[DFT (PBEsol)] rhombohedral BaSr₂Tl₄O₉ [No. 155]: density = 8.163 g cm⁻³, average distance from each atom to its closest neighbor = 2.292 angstrom, lattice parameter a = 5.967 angstrom, cell length c = 25.22 angstrom, average of the 6 shortest interatomic distances from the Tl site = 2.291 angstrom
[HSE06 hybrid DFT] rhombohedral Mg₂Hg₅S₇ [No. 160]: density = 6.053 g cm⁻³, average distance from each atom to its closest neighbor = 2.516 angstrom, lattice parameter a = 4.143 angstrom, average of the 4 shortest interatomic distances from the Hg site = 2.555 angstrom
[r2SCAN meta-GGA] tetragonal CaMg₂Pt₃ [No. 123]: density = 11.01 g cm⁻³, average distance from each atom to its closest neighbor = 2.767 angstrom, lattice parameter a = 3.075 angstrom, cell length c = 10.75 angstrom, d_avg (Pt site to first-shell neighbours) = 2.945 angstrom
[HSE06 hybrid DFT] tetragonal YVS₄ [No. 88]: density = 3.442 g cm⁻³, average distance from each atom to its closest neighbor = 2.258 angstrom, lattice parameter a = 6.073 angstrom, cell length c = 14.03 angstrom, d_avg (S site to first-shell neighbours) = 2.145 angstrom
[DFT (PBEsol)] trigonal BaRh₂O₆ [No. 162]: density = 5.616 g cm⁻³, average distance from each atom to its closest neighbor = 2.013 angstrom, lattice parameter a = 5.226 angstrom, cell length c = 5.489 angstrom, average of the 6 shortest interatomic distances from the Ba site = 2.653 angstrom
[HSE06 hybrid DFT] monoclinic Ca₂BiSbO₆ [No. 12]: density = 6.057 g cm⁻³, average distance from each atom to its closest neighbor = 2.088 angstrom, lattice parameter a = 9.908 angstrom, b-axis lattice constant = 5.853 angstrom, cell length c = 5.757 angstrom, interaxial angle β in the conventional cell = 123.6 °
[r2SCAN meta-GGA] rhombohedral NaIrSe₂ [No. 166]: density = 7.572 g cm⁻³, average distance from each atom to its closest neighbor = 2.640 angstrom, lattice parameter a = 3.813 angstrom, cell length c = 19.50 angstrom, average of the 6 shortest interatomic distances from the Na site = 2.982 angstrom
[r2SCAN meta-GGA] rhombohedral BaSrAuZn [No. 160]: density = 5.404 g cm⁻³, average distance from each atom to its closest neighbor = 3.009 angstrom, lattice parameter a = 4.609 angstrom, cell length c = 24.41 angstrom, average of the 3 shortest interatomic distances from the Au site = 2.661 angstrom
[r2SCAN meta-GGA] monoclinic Cu₂InGaSe₃S [No. 8]: density = 5.415 g cm⁻³, average distance from each atom to its closest neighbor = 2.366 angstrom, lattice parameter a = 7.946 angstrom, b-axis lattice constant = 7.993 angstrom, cell length c = 6.860 angstrom, interaxial angle β in the conventional cell = 125.2 °
[r2SCAN meta-GGA] AgSn [P21/m]: density = 8.565 g cm⁻³, average distance from each atom to its closest neighbor = 2.916 angstrom, lattice parameter a = 4.761 angstrom, b-axis lattice constant = 3.303 angstrom, cell length c = 5.944 angstrom, interaxial angle β in the conventional cell = 110.0 °
[r2SCAN meta-GGA] orthorhombic TaMo₂Pt [No. 40]: density = 14.66 g cm⁻³, average distance from each atom to its closest neighbor = 2.579 angstrom, lattice parameter a = 5.004 angstrom, b-axis lattice constant = 7.173 angstrom, cell length c = 7.167 angstrom, average of the 14 shortest interatomic distances from the Ta site = 2.937 angstrom
[HSE06 hybrid DFT] ZnBiO2I [I4mm]: density = 7.109 g cm⁻³, average distance from each atom to its closest neighbor = 2.377 angstrom, lattice parameter a = 3.928 angstrom, cell length c = 13.12 angstrom, average of the 4 shortest interatomic distances from the Zn site = 2.043 angstrom
[r2SCAN meta-GGA] cubic VRuCuZn [No. 216]: density = 8.950 g cm⁻³, average distance from each atom to its closest neighbor = 2.568 angstrom, lattice parameter a = 5.930 angstrom, average of the 8 shortest interatomic distances from the Cu site = 2.568 angstrom
[r2SCAN meta-GGA] trigonal Hf₂TiPt₉ [No. 164]: density = 18.97 g cm⁻³, average distance from each atom to its closest neighbor = 2.793 angstrom, lattice parameter a = 5.630 angstrom, cell length c = 6.888 angstrom, mean bond length at the Ti site for 12-fold coordination = 2.800 angstrom, mean bond length at the Hf site for 12-fold coordination = 2.821 angstrom
[r2SCAN meta-GGA] orthorhombic ZnAu₂SiS₄ [No. 31]: density = 6.045 g cm⁻³, average distance from each atom to its closest neighbor = 2.218 angstrom, lattice parameter a = 7.429 angstrom, b-axis lattice constant = 7.087 angstrom, cell length c = 6.424 angstrom, average of the 4 shortest interatomic distances from the Au site = 2.608 angstrom
[DFT (PBEsol)] monoclinic AgIn₂Sb [No. 8]: density = 8.110 g cm⁻³, average distance from each atom to its closest neighbor = 3.001 angstrom, lattice parameter a = 5.660 angstrom, b-axis lattice constant = 3.149 angstrom, cell length c = 10.56 angstrom, interaxial angle β in the conventional cell = 92.07 °